Calculated properties

r²SCAN gives orthorhombic Au6 Ca2 In3 [#65] a states at the Fermi level of 0.37 per eV per atom. r²SCAN gives orthorhombic In5 Mg6 [#65] a mean Bader basin volume (Mg) of 9.4 Å³ and a mean Bader basin volume (In) of 41.2 Å³. r²SCAN gives tetragonal Ir3 Rh1 Sn4 Sr2 [#115] a permittivity at 633 nm (ε1) of -6.0 and a permittivity at 633 nm (ε2) of 14. r²SCAN gives monoclinic Cd2 K3 O6 Os1 [#12] an electron effective mass of 1.70 m_e. HSE predicts that monoclinic Cl2 F4 K2 Ru1 [#12] has a computed band gap of 2.27 eV. r²SCAN gives tetragonal Mn1 N4 W1 Zn2 [#121] a distance to the next valence band of its spin of 0.96 eV. r²SCAN gives tetragonal O7 Ra1 Rb2 Ta2 [#139] a distance to the next valence band of 0.00 eV. r²SCAN predicts that Hf2Zr [Cmcm] has a nearest neighbours (Hf–Hf) of 3.13 Å and a nearest neighbours (Hf–Zr) of 3.15 Å. r²SCAN gives tetragonal Cu2 Nd1 O8 Sm3 [#99] a nearest neighbours (Cu–O) of 1.96 Å, a nearest neighbours (Sm–O) of 2.30 Å and a nearest neighbours (Nd–O) of 2.32 Å. r²SCAN gives trigonal Ir2 Ni2 Rh1 [#164] a mean Bader basin volume (Ni) of 11.0 Å³, a mean Bader basin volume (Rh) of 13.1 Å³ and a mean Bader basin volume (Ir) of 14.8 Å³. r²SCAN predicts that cubic Ca2 In1 Sn1 [#225] has a wavelength (dip in reflectance) of 440 nm and a reflectance (dip in reflectance) of 42 %. r²SCAN gives SrMg2Ga4 [Immm] a mean interband ε2 from 800 to 2500 nm of 16. r²SCAN predicts that tetragonal Mn1 Nb1 Ta1 W1 [#99] has a states at the Fermi level per eV per atom of its element (Ta 5d) of 0.28, a states at the Fermi level per eV per atom of its element (Nb 4d) of 0.33, a states at the Fermi level per eV per atom of its element (W 5d) of 0.79 and a states at the Fermi level per eV per atom of its element (Mn 3d) of 0.64. r²SCAN predicts that FeBe4Al [F-43m] has a volume of 9.1 Å³/atom. r²SCAN+rVV10 predicts that Y6BiP2Te3 [C2/m] has an interband ε2 (0.5 eV) of 15, an interband ε2 (0.75 eV) of 31, an interband ε2 (1 eV) of 9.9, an interband ε2 (1.25 eV) of 6.2, an interband ε2 (1.5 eV) of 6.0 and an interband ε2 (2 eV) of 7.2. r²SCAN gives the 121Sb Mössbauer resonance in tetragonal Ga1 Hf1 O6 Sb1 [#102] an isomer shift against InSb (Sb) of 8.40 mm/s, a quadrupole coupling (Sb) of 1.79 mm/s, a field gradient Vzz (Sb) of -4.08 ×10²¹ V/m² and a field gradient's asymmetry (Sb) of 0.24.